Calculated properties

Crystal  Symmetry  System  Functional  Remark  E_vac − EF [eV]
rhombohedral intermetallic Ru₃Rh₃Co₂  R3̄m  (112̄0) surface, 5.3 Å thick film  DFT (r2SCAN)  doubtful  4.47
La4YGa5  P4/mmm  (101) surface, 10.8 Å film  HSE12s  -  3.21
hexagonal palladium tin antimonide Pd₆SnSb₂  P6̄2m  (101̄0) surface, 19.3 Å thick film  r2SCAN+SOC  -  4.63
BaAg2InSe4  I-42m  (100) surface, 3.6 Å film  DFT-PBEsol  -  5.81
rhombohedral intermetallic Y₄Ag₂ZnAl  R3̄m  (101̄0) surface, 7.3 Å thick film  hybrid DFT (HSE06)  -  3.26
rhombohedral indium selenide In₃Se₂  R3̄m  (101̄1) surface, 3.5 Å thick film  TM  doubtful  4.09
RuPt2Al4  R-3m  (0001) surface, 13.7 Å film  HSE12s+SOC  -  4.79
tetragonal intermetallic MgScNi  P4/mmm  (110) surface, 9.0 Å thick film  hybrid DFT (HSE06)  -  3.56
hexagonal intermetallic MnIr₃  P6̄m2  (112̄0) surface, 8.0 Å thick film  DFT (r2SCAN)  doubtful  4.70
orthorhombic intermetallic Ca₃Zn  Pnma  (100) surface, 11.8 Å thick film  DFT (r2SCAN)  -  2.76
tetragonal intermetallic Sc₃RhCo₂  P4/mmm  (101) surface, 5.9 Å thick film  hybrid DFT (HSE06)  doubtful  3.55
SrPtIn  Pnma  (010) surface, 9.1 Å film  TM  -  3.20